Computed values

formula & space group & case & theory & remark & result & measured \\
\hline
Cd$_{3}$SiO & Imma & on the lattice of Ca3SiO & N12 & - & mean density of states in a window of roughly ±0.2 eV centred on E$_{F}$ 0.205 states/eV per atom & - \\
Mn$_{2}$P$_{2}$O$_{7}$ & P2$_{1}$/c & - & SCAN & - & total magnetic moment per atom 0.91 μB per atom & - \\
ordered MgGeP$_{1.5}$As$_{0.5}$ & C2 & - & r2SCAN meta-GGA & - & theoretical E$_{g}$ 1.66 eV & - \\
SnClF3 & Cmcm & at 3 GPa & r2SCAN+D3(BJ) & - & volume per atom 16.4 Å³ per atom & - \\
ordered In$_{0.2}$Ga$_{0.8}$P$_{0.8}$Sb$_{0.2}$ & Imm2 & -1% biaxial strain in the (001) plane & r2SCAN meta-GGA & - & volume per atom 22.5 Å³ per atom & - \\
Ba2Cu2AsSbF2 & P4mm & -1.2% biaxial strain in the (001) plane & DFT (PBEsol) & - & mean density of states in a window of roughly ±0.2 eV centred on E$_{F}$ 0.365 states/eV per atom; average in-plane stress (tensile positive) -0.865 GPa & - \\
Rh$_{7}$Si & Fm$\bar{3}$m & - & PET-OMat-S (machine-learned potential) & - & shear modulus (VRH average) 125.4 GPa; VRH Young's modulus 321.2 GPa; C$_{11}$ 360.9 GPa; C$_{12}$ 185.6 GPa; C$_{44}$ 159.4 GPa; ν$_{H}$ 0.281 & - \\
TlGa$_{2}$ & I4/mmm & - & HSE06 hybrid DFT & doubtful: it relaxed to a cell whose proportions differ from the given one's by over 8% & formation energy from the elements 0.12 eV per atom & - \\
NiMn$_{2}$TiO$_{6}$ & R3 & - & r2SCAN meta-GGA & doubtful & directional harmonic mean hole mass ⟨1/m$_{h}$*⟩⁻¹ 2.313 mₑ & - \\
Pb3CdSe4 & P4/mmm & - & r2SCAN meta-GGA & - & formation energy from the elements -0.64 eV per atom & - \\
RbCN & Pmmn & - & r2SCAN meta-GGA & - & formation energy from the elements -0.41 eV per atom & RbCN (Fm-3m): formation enthalpy = -117 kJ/mol (298.15 K) \\
HfZrIr2Co2Pb2 & P-4m2 & - & MACE-MPA-0 (machine-learned potential) & - & volume per atom 17.3 Å³ per atom & - \\
TaWMo$_{2}$C$_{4}$ & P3m1 & - & r2SCAN meta-GGA & - & formation energy from the elements -0.23 eV per atom & - \\
hexagonal Al$_{4}$SiC$_{4}$ & - & - & SevenNet-l3i5 (machine-learned potential) & - & C$_{44}$ 86.96 GPa; ν$_{H}$ 0.258; longitudinal wave velocity of the polycrystalline aggregate 9.968 km/s; isotropic aggregate V$_{S}$ 5.697 km/s; Debye temperature from elastic constants 836.1 K & - \\
Pt$_{4}$Mg$_{3}$Al & I4/mmm & - & r2SCAN meta-GGA & - & C$_{33}$ 206.9 GPa; C$_{44}$ 87.88 GPa; ν$_{H}$ 0.281; longitudinal wave velocity of the polycrystalline aggregate 4.610 km/s; isotropic aggregate V$_{S}$ 2.543 km/s; Debye temperature from elastic constants 341.2 K & - \\
NbGeSi2O8 & Pm & - & r2SCAN meta-GGA & - & formation energy from the elements -2.58 eV per atom & - \\